Computed values

DFT (PBEsol) predicts that Ni4Nb2O9 (P-3c1, No. 165) (temperature: 300, grain: 20) has a PBEsol-BTE ratio of four-phonon to total scattering for heat-transporting modes at T = 300 K of 7.0 % and a mean free path at which the normalised cumulative κ_ph reaches 0.5 at 300 K in PBEsol BTE calculations of 38.5 nm.
DFT (PBEsol) gives In2BiAs (I-42d, No. 122) (temperature: 300) a PBEsol-BTE ratio of four-phonon to total scattering for heat-transporting modes at T = 300 K of 25.6 % and a mean free path at which the normalised cumulative κ_ph reaches 0.5 at 300 K in PBEsol BTE calculations of 157.9 nm.